Simulation summary

According to ωB97M-V//ωB97X-D3(BJ), gaseous Mo(OMe)4⁻ (quartet, anion of: tetramethoxomolybdenum) (remark: a ground state's spin is unsure) has an electronic energy of the doublet relative to the quartet of 0.07 eV. At the r²SCAN+rVV10 level, Be in place of Ga at the 180° domain wall on (10-10) in wurtzite GaN (the zigzag inversion boundary IDB*, charge -1, one defect per 99 Å² of wall) shows a shortest bond of Be (at its best place at the wall) of 1.80 Å, a Bader charge of Be (at its best place at the wall) of 1.73 e, a shortest bond of Be (in its preferred domain) of 1.82 Å and a Bader charge of Be (in its preferred domain) of 1.73 e. According to PBEsol, the band of the O-H stretch of OH bonded to Si (2 modes per cell) at the reacting site after the step O-H* + O-HfCl3* → (O)2HfCl2* + HCl (earlier: HfCl4 binds at O-H and loses Cl as HCl) on amorphous SiO2 with 4.1 OH/nm² (1.5 nm² supercell) (remark: not checked against measurements; one small patch, and a learned potential made the glass; the product may have lower forms) has an infrared intensity (per cell, field normal to the surface) of 37 km/mol. According to ωB97M-V//ωB97X-D3(BJ), the reaction AsBr⁺(g) → As⁺(g) + Br(g) (remark: not checked against measurements; an atom's spin-orbit lowering may be too small) has a dissociation energy at 0 K of 3.49 eV. At the optB88-vdW//r²SCAN+rVV10 level, the reaction HfCl4 → HfCl3* + Cl* at a full inhibitor layer of 1,3-dimethylimidazol-2-ylidene (bound by IMe → C5H7N2* + ½ H2; 3.8 per nm²) on clean Ru(0001) surface (1.57 nm² surface unit cell) (remark: not checked against measurements; an unconfirmed saddle) shows a transition-state energy (relative to the separated reactants) of 1.41 eV, an activation barrier (from the adsorbed state) of 2.04 eV and a shift of the transition-state energy by the inhibitor (inhibited less uninhibited surface, each at its best site) of 3.65 eV. At the RPBE ΔSCF on r²SCAN+rVV10 geometries level, an O atom (bonded to H and C, and to Ru of the surface) of intact adsorbed CF3COOH on bare, unpassivated (110) RuAl (adsorbate coverage of 1.00 per nm²) (remark: its lab check passed, but had no case like this) shows a core-level O 1s binding energy (from the Fermi level, calibrated to one measured line) of 533.35 eV. At the RPBE//r²SCAN+rVV10 level, the reaction GeH4(g) + Cl* → GeH3* + HCl(g) (exchange with a surface group; the two bonds swap partners) at a surface Si atom on Cl-passivated Si(001)-(2×1) (surface cell area 2.36 nm²) (remark: not checked against measurements; includes a rearrangement after desorption) shows an overall barrier (largest rise from any state to a later one, desorption included) of 2.57 eV. At the HSE06 level, interstitial H near the interface of Si0.5Ge0.5 strained to Si(001) (in Si0.5Ge0.5, 4.2 Å from interface 1, bonds to 2 Si in charge state +1, to 1 Si in charge state -1) (remark: one site in one model; a metastable level; this method missed its lab check) shows a vertical level above valence band of Si0.5Ge0.5 (charge +1 to 0) of 0.51 eV, a relaxation energy after the vertical transition (charge +1 to 0) of 0.05 eV, a vertical level above valence band of Si0.5Ge0.5 (charge 0 to +1) of 0.41 eV, a relaxation energy after the vertical transition (charge 0 to +1) of 0.05 eV and a mass-weighted displacement ΔQ between the charge states (+1/0) of 1.1 amu^½ Å. According to r²SCAN ΔSCF, an O atom (neighbours Zn at 1.95 Å (which has 4 O), Zn at 1.97 Å (4 O), Zn at 1.97 Å (4 O), Zn at 2.00 Å (4 O)) in amorphous Ga-Zn oxide (Ga:Zn = 1:5) (defect-free, quenched sample 2) (remark: not checked against measurements; a learned potential made the glass) has a core-level O 1s binding-energy shift (relative to its element's mean in the defect-free film) of -0.26 eV. According to r²SCAN, an O atom (bonded to 3 In; 2.90 Å from the defect) at interstitial H (charge -1; as H on metal; nearest metals In at 1.8 Å, In at 2.0 Å, In at 2.5 Å, In at 3.3 Å and In at 3.7 Å) in a-In2O3 (remark: not checked against measurements; a learned potential made the glass; usually not the lowest form at this charge; without the cell's charged background, about 0.2 eV higher per unit of positive charge; with the core hole its sign may differ) has an initial-state O 1s binding-energy shift (relative to its element's mean in the defect-free film) of -0.10 eV and an initial-state O 1s binding-energy shift (relative to the same atom without the defect) of -0.05 eV. According to HSE06 on r²SCAN geometries, a Zn atom (bonded to 5 O; to 4 O without the defect; 3.69 Å from the defect) at an O vacancy holding one H (charge -1; as H on metal; the missing O was bonded to 1 In, 1 Ga and 1 Zn; nearest metals Zn at 1.8 Å, In at 2.3 Å, Ga at 2.8 Å, Zn at 3.2 Å and Ga at 3.5 Å) in amorphous In-Ga-Zn oxide (In:Ga:Zn = 1:3:2) (remark: such values missed their lab check; a learned potential made the glass; metals trap two of the electrons, and in HSE06 such forms are almost never as stable as charge +1; includes a lasting rearrangement of the glass) has a quadrupole coupling C_Q of ⁶⁷Zn of 15.0 MHz. According to PBE0-D3(BJ)//ωB97X-D3(BJ), gaseous IrMe (name: methyliridium) (remark: the singlet is spin-contaminated, so the true gap is probably about twice this) has an electronic energy of the singlet relative to the triplet of 0.35 eV. According to RPBE//r²SCAN+rVV10, the reaction AsH3(g) → AsH2* + H* (dissociative adsorption) at the two atoms of one dimer (bare Si and bare Si) on clean Si(001)-2×1, with one Sb atom in the nearest like top site that isn't bonded to the site (2.36 nm² cell) (remark: r2SCAN+rVV10 missed its lab check on barriers) has an activation barrier (from the adsorbed state) of 0.50 eV, a transition-state energy (relative to the separated reactants) of 0.14 eV and a reverse barrier of 2.05 eV. According to r²SCAN, an O atom (bonded to 2 In and 1 Ga; to 2 In, 1 Ga and 1 Zn without the defect; 3.15 Å from the defect) at an O vacancy (charge 0; the missing O was bonded to 2 Ga and 1 Zn; nearest metals Ga at 1.4 Å, Ga at 1.5 Å, Zn at 2.8 Å, In at 2.9 Å and In at 3.4 Å) in a-InGaZnO4 (remark: such values missed their lab check; a learned potential made the glass; includes a lasting rearrangement of the glass) has a quadrupole coupling C_Q of ¹⁷O of 5.25 MHz and a field-gradient asymmetry η of 0.70. According to HSE06 (partly with r²SCAN force constants) + T-matrix and Boltzmann transport, a Ge dopant on a Sn site in rutile SnO2 (neutral defect, directionally averaged) (remark: the same calculation in r2SCAN missed its lab check) has a lattice thermal conductivity at 300 K (1e17 defects/cm³) of 47.7 W/(m K), a lattice thermal conductivity at 300 K (1e18 defects/cm³) of 47.7 W/(m K), a lattice thermal conductivity at 300 K (1e19 defects/cm³) of 47.2 W/(m K), a lattice thermal conductivity at 300 K (1e20 defects/cm³) of 43.4 W/(m K) and a lattice thermal conductivity at 300 K (1e21 defects/cm³) of 28.7 W/(m K). At the HISS + one-dimensional multiphonon theory with HSE06 coupling level, H in an interstitial position adjacent to an O monovacancy in zincite (ZnO) (N↑ − N↓ equivalent to 0 μB at q = +3 and 1 μB at q = +2, higher-lying local minimum at q = +3) (remark: one charge is never the lowest (negative U); the pair isn't bound at some charges; one vibration describes it poorly; from an extrapolated curve; near or past the s-wave limit, so it only shows fast capture; such values missed their lab check badly, and real capture can be far faster) shows a direct multiphonon capture cross-section at 300 K (electron capture at charge +3) of 5.2e-12 cm². According to LDA, two-layer HfS2 in antiparallel alignment with one layer translated half the way from AbC AcB to AbC BaC stacking (-4% in-plane biaxial strain, sites labeled bottom to top, uppercase for anions and lowercase for cations) (remark: not checked against measurements) has an energy relative to AbC AcB stacking of 10.08 meV per unit cell and an interlayer spacing between the facing atomic planes of 2.927 Å. At the HSE06 level, a N monovacancy in sinoite (Si2N2O) (total magnetization (μB): 0 for q = +1, 1 for q = 0) (remark: the same atoms are lower as another defect; such energies were too low in their lab check) shows a vertical emission energy if radiative (electron capture at charge +1) of 2.13 eV, a vertical photoionization energy (electron release from charge 0) of 4.94 eV, a vertical emission energy if radiative (hole capture at charge 0) of 1.66 eV and a vertical photoionization energy (hole release from charge +1) of 4.47 eV. At the HSE06 + transition-state theory with a kT/h prefactor level, a-Al2O3/a-InGaZnO4 interface with a nearby oxygen vacancy (2.0 Å into the amorphous Al2O3 from interface 1, total charge +1, reaction: H in the O vacancy → the vacancy + H on a nearby anion) (remark: one path at one site in one model; not checked against measurements) shows a log10 of the zero-point-corrected forward rate per second (at 125 °C) of -14.6 and a log10 of the zero-point-corrected forward rate per second (at 400 °C) of -3.1. At the RPBE//rev-vdW-DF2 level, adsorbed SiH2I2 on Si-terminated Mo3Si(110) (remark: the same calculation in rev-vdW-DF2 missed its lab check on binding energies; some starts fell apart, so it may be short-lived) shows a harmonic free energy of adsorption at 10 Pa (200 °C) of 0.42 eV, a harmonic free energy of adsorption at 10 Pa (300 °C) of 0.70 eV and a harmonic free energy of adsorption at 10 Pa (400 °C) of 0.97 eV. At the RPBE//r²SCAN+rVV10 level, the removal of one surface atom as CoH(g) on initially bare CoSi2(111), ending in a Si-Co-Si trilayer, after adsorbing 24.6 H per nm² (surface unit cell of 1.10 nm²) (remark: not checked against measurements; a rebuilt layer, which a real surface needn't reach; an upper bound) shows a removal energy (at the easiest site found, with any ligands taken from the surface) of 3.82 eV. At the HSE06 on r²SCAN geometries level, an O atom (bonded to 2 In and 2 Zn at 2.01 to 2.12 Å) in amorphous In-Ga-Zn oxide (In:Ga:Zn = 5:1:6) (defect-free, quenched sample 4) (remark: such values missed their lab check; a learned potential made the glass; the sign means little, as η is near 1) shows a quadrupole coupling C_Q of ¹⁷O of 1.34 MHz. At the PBEsol level, Pca2₁ ZrO2 with In on 12.5% and Nb on 12.5% of the cation sites (zero external stress, one special quasi-random Zr24In4Nb4O64 cell, domain-wall-free switching with interchange of the spacer and polar layers) (remark: the same calculation in r2SCAN+rVV10 missed its lab check; real films switch at far lower fields) shows an intrinsic coercive field from the path's steepest slope (forward) of 8.4 MV/cm and an intrinsic coercive field from the path's steepest slope (backward) of 8.8 MV/cm. According to scalar-relativistic PBE0, an isolated pair of neutral Si and Xe atoms (lowest electronic state found, classical scattering by the repulsive part of the potential, by centre-of-mass energy) (remark: not checked against measurements) has a momentum-transfer cross section (at 100 eV) of 4.63 Å², a momentum-transfer cross section (at 300 eV) of 2.60 Å², a momentum-transfer cross section (at 1000 eV) of 1.29 Å² and a momentum-transfer cross section (at 3000 eV) of 0.607 Å². At the r²SCAN-D4//ωB97X-D3(BJ) level, the gas-phase dissociative electron attachment e⁻ + La(OMe) → La⁻ + OCH3 (remark: not checked against measurements; an atom's spin-orbit lowering may be too small) shows a thermochemical threshold energy at 0 K of 4.25 eV. According to r²SCAN, an In atom (bonded to 5 O; 2.80 Å from the defect) at an O vacancy (charge +2; the missing O was bonded to 2 In and 1 Ga; nearest metals In at 2.1 Å, Ga at 2.4 Å, In at 2.8 Å, In at 3.1 Å and In at 3.5 Å) in In-Ga-O in the amorphous phase (In:Ga at. ratio 3:1) (remark: not checked against measurements; a learned potential made the glass; includes a lasting rearrangement of the glass; without the cell's charged background, about 0.2 eV higher per unit of positive charge; with the core hole its sign may differ) has an initial-state In 1s binding-energy shift (relative to its element's mean in the defect-free film) of 0.23 eV and an initial-state In 1s binding-energy shift (relative to the same atom without the defect) of 0.08 eV. At the rev-vdW-DF2//r²SCAN+rVV10 level, the reaction SiH2(g) + H* → SiH3* (insertion in a surface bond) at a surface Ge atom next to Ge on H-passivated Si(001)-(2×1) (surface cell area 2.36 nm²) (remark: not checked against measurements; a structure isn't fully relaxed) shows a reaction energy (from the separated reactants to the product) of -2.88 eV. According to r²SCAN+rVV10, two-layer HfSe2 in antiparallel alignment with one layer translated half the way from AbC AcB to AbC BaC stacking (out-of-plane pressure of 4 GPa, stacking labeled bottom to top, anions in uppercase) (remark: not checked against measurements) has an energy (enthalpy) relative to AbC AcB stacking of 36.99 meV per unit cell and an interlayer spacing between the facing atomic planes of 2.890 Å. At the HSE06-D3(BJ)//r²SCAN+rVV10 level, the reaction N-H* + BCl3 → N-BCl2* + HCl on a-Si3N4 with 4.3 NH2/nm² and 4.3 NH/nm² (1.16 nm² surface unit cell) (remark: r2SCAN+rVV10 missed its lab check on barriers; includes a surface proton's move; its edge-sharing tetrahedra may be unusually reactive; one patch of a glass that a learned potential made; the slab has a lower form) shows an activation barrier (from the adsorbed state) of 0.58 eV. According to PBE0-D3(BJ)/SMD//B3LYP-D4, the H2SO4-aided reaction of SiF3-N(SiH3)2 (SiN cluster model) with liquid water to break the Si-N bond (1 M pre-complexed etchant, +3 explicit H2O, associative route) (remark: this method missed its lab check; the change with temperature is unreliable; ωB97M-V's Si-N barriers are far below those from measured etch rates) has a log10 of the Eyring rate per bond in s⁻¹ (80 °C, 1 mol/L of preassociated etchant) of 3.2 and a log10 of the Eyring rate per bond in s⁻¹ (160 °C, 1 mol/L of preassociated etchant) of 3.2. At the rev-vdW-DF2 on r²SCAN+rVV10 geometries level, individual Pd atom on a free-standing 1H-MoSe2 membrane with a single-atom Mo vacancy (remark: the same calculation in r2SCAN+rVV10 missed its lab check) shows a binding energy (at its deepest site, against the free atom, positive if bound) of 6.00 eV, an energy relative to the free atom (at the transition state for passing through) of -5.93 eV, an energy relative to an adatom on the pristine sheet (at its deepest site) of -3.82 eV and an energy relative to an adatom on the pristine sheet (at the transition state for passing through) of -3.76 eV. According to r²SCAN+rVV10//rev-vdW-DF2, the reaction Ru(CH2CHCHCH2)(CO)3(g) → Ru(s) + 4 C(s) + 3/2 CO2(g) + 3/2 CH4(g) (remark: this method missed its lab check, putting depositions too far uphill) has an electronic reaction energy of -3.41 eV, a reaction free energy with each gas at 1 bar (200 °C) of -4.34 eV, a reaction free energy with each gas at 1 bar (300 °C) of -4.52 eV and a reaction free energy with each gas at 1 bar (400 °C) of -4.70 eV.